Simulation summary

Crystal, Space group, Case, Functional, Remark, Result
Al3PAsSb, P3m1, -, PBE, -, E_f -0.37 eV/atom
AlGa3N4, #6, (001) in-plane biaxial strain of +1%, PBEsol, -, strain energy Es 2.678 meV per atom; average in-plane stress (tensile positive) 3.892 GPa
Mo3B, #63, -, PBEsol, -, DOS near EF (about ±0.2 eV) 0.662 states/eV per atom
rutile-type NiF2, -, uniaxial strain ∥ [110]: -0.8%, PBEsol, -, net magnetic moment μ 0.00 μ_B/atom
Cu6RhIr, #187, 12 GPa, PBEsol, -, volume 11.5 Å3/atom
Hf3Zr2Se10, P-3m1, -, r²SCAN+rVV10, -, CBM effective mass 0.52 m_0
1T-TiSe2, #164, (0001) in-plane biaxial strain of +1%, vdW-DF-cx, without LO-TO splitting, top zone-centre optical mode 287 cm-1
MnIn2TiO6, P-6m2, on the lattice of CoIn2TiO6, LDA, -, DOS near EF (about ±0.2 eV) 0.330 states/eV per atom; spin polarization near the Fermi level -19.88 %; largest single-site spin moment (m_max) 3.095 μB